Compound & System & Functional & Remark & Arrhenius parameter E_a for the rate constant from the adsorbed state at 250 °C [eV] & log10 of the forward prefactor in s⁻¹ at 250 °C, with the adsorbed state as the initial state & log10(k/s⁻¹) from the adsorbed state at 250 °C & log10 of the rate constant of the reverse reaction in s⁻¹ at 250 °C & Arrhenius activation energy for desorption of the gaseous product at 250 °C [eV] & log10 of the attempt frequency for desorption of the volatile product in s⁻¹ at 250 °C \\
\hline
amorphous SiO2 surface bearing 4.1 OH groups per nm² & reaction O-H* + Ru(EtCp)2 → O-Ru(EtCp)* + EtCpH (Ru(EtCp)2 = bis(ethylcyclopentadienyl)ruthenium) at a full inhibitor layer of bis(dimethylamino)dimethylsilane (bound by SiMe2(NMe2)2 + H* → SiC4H12N* + C2H7N; 2.1 per nm²), less one molecule per cell,, supercell area 1.45 nm², p_gas = 10 Pa & transition-state theory on r2SCAN+rVV10 & not checked against measurements; one patch of a glass that a learned potential made; the reference layer relaxed to a lower form; the slab has a lower form; with estimated vibrations & 2.23 & 11.1 & -10.4 & 6.3 & 1.48 & 17.7 \\